[GGA-PBEsol] tetragonal BaSbTl2 (space group P4/mmm): formation energy = -0.48 eV per atom
[r²SCAN] PbLuInS4 (space group Pnma): formation energy = -1.30 eV per atom
[r²SCAN] monoclinic B2BeLiN3 (space group Cm): formation energy = -1.20 eV per atom
[r²SCAN] NaBa2MnH6 (space group Fm-3m): formation energy = -0.41 eV per atom
[r²SCAN] tetragonal Nb9S (space group P4/mmm), NM calculation: formation energy = -0.12 eV per atom
[r²SCAN] LaAgMo2O8 (space group I-4): formation energy = -2.35 eV per atom
[rev-vdW-DF2] monoclinic CdCl2O2Pb2 (space group C2/m): formation energy = -1.31 eV per atom
[r²SCAN] trigonal AlMo2O8Tl (space group P-3m1): formation energy = -2.25 eV per atom
[r²SCAN] PbTiO3 (space group Amm2): formation energy = -2.53 eV per atom [measured: PbTiO3 (macedonite, P4mm): formation enthalpy -1198.7 kJ/mol (298.15 K)]
[DFT-LDA] monoclinic B3BrCd5O9 (space group Cm): formation energy = -1.84 eV per atom
[r²SCAN] SrGa2ThO6 (space group R3): formation energy = -2.88 eV per atom
[r²SCAN] orthorhombic Co2Ge3Pa3 (space group Cmcm): formation energy = -0.49 eV per atom
[r²SCAN+rVV10] rhombohedral BiCl6CuLi2 (space group R3): formation energy = -1.44 eV per atom
[r²SCAN] hexagonal ordered ZrTe0.75S0.25 (space group P-6m2): formation energy = -1.20 eV per atom
[r²SCAN+rVV10] orthorhombic Ag3ClGeS3 (space group Cmc21): formation energy = -0.35 eV per atom
[PBE+D3] HCl (space group P63/m): formation energy = -0.58 eV per atom